amorphous Ti57La23Nb11Al9 oxide / r2SCAN (remark: a learned potential made the glass) / ε(0): 24.2
amorphous Ta80Si9Zr6Hf5 oxide / r²SCAN+rVV10 (remark: a learned potential made the glass) / mass density: 6.958 g/cc / Young's modulus E: 81.4 GPa / average coordination number of the cations: 5.48 / mean bond distance: 1.948 Å / E_form: -3.06 eV per atom